Computed values

According to vdW-DF-cx, a palladium substitutional on hafnium in cubic Hf$_3$N$_4$ (space group I$\bar{4}$3d, #220) (16.7% Pd) has a theoretical largest spacing between adjacent energy levels near the Fermi level of 0.292 eV and a theoretical energy gap between occupied and unoccupied states of 0.106 eV. Experiment gives undoped Hf3N4 (cubic Th3P4 type, I-43d) a band gap of 1.8 eV (nearly direct; spectroscopy combined with theory, soft X-ray spectroscopy).

At the PET-MAD-S 1.6 (machine-learned potential) level, Au$_4$Cu$_2$Zn$_3$ (space group C2/m, #12) shows a K$_0$ of 116 GPa.

At the DFT (PBEsol) level, chalcopyrite AgInS$_2$ (remark: doubtful: the gap is so narrow that the bands may be inverted) shows a directional harmonic mean hole mass ⟨1/m$_h$*⟩⁻¹ of 0.150 m_0.

At the DFT (LDA) level, SrAg2GeS4 (space group I222) (remark: doubtful: the gap is so narrow that the bands may be inverted) shows a directional harmonic mean hole mass ⟨1/m$_h$*⟩⁻¹ of 0.416 m_0.

At the r²SCAN+rVV10 level, a niobium substitutional on indium in chalcopyrite AgInSe$_2$ (space group I$\bar{4}$2d, #122) (1 in 8) shows a ΔE$_{sub}$ of 0.86 eV.

At the DFT (r2SCAN) level, a (100)-oriented LaPt$_2$B$_2$C surface (space group I4/mmm, #139) (3.8 Å film) shows an average nearest-neighbor distance of 1.884 Å, a separation of the film's two opposite outermost atomic planes of 1.816 Å and a minimum nearest-neighbour distance of 1.494 Å.

At the HSE06+D3(BJ) level, Sb$_4$As$_2$Te$_3$Se (space group Cm, #8) shows a theoretical band-gap energy of 0.00 eV.

At the hybrid DFT (HSE06) level, a carbon substitutional on oxygen (site 1 of 2) in Zr$_4$O (space group R$\bar{3}$, #148) (1 in 6) shows a ΔE$_{sub}$ of 3.85 eV.

At the hybrid DFT (HSE06) level, Pd4Ag (space group Immm) shows a theoretical band-gap energy of 0.00 eV.

According to DFT (r2SCAN), a tin substitutional on gallium in GaAl$_2$BAs$_4$ (space group R3m, #160) (1 in 4) has a unit-cell parameter a of 3.903 Å, a cell parameter along the c axis of 38.13 Å, a ⟨d$_{NN}$⟩ (dopant site, 4-fold coordination) of 2.566 Å and a per-atom volume change ΔV/V$_0$ of 1.683 %.

At the optB86b-vdW level, a (001)-oriented SnS surface (space group P4/nmm, #129) (5.7 Å film) shows an ionization potential of 4.54 eV. Experimentally, SnS (Pnma) has an ionisation energy of 4.71 eV (single crystal, 300 K, XPS).

At the MACE-MPA-0 (machine-learned potential) level, a neutral chromium-on-molybdenum antisite (next to 2 Cr, 8 Ir and 2 Mo) in Mo$_2$CrIr$_5$ (space group Amm2, #38) (32-atom cell, from the pure elements) shows an E$_{form}$ of 0.19 eV.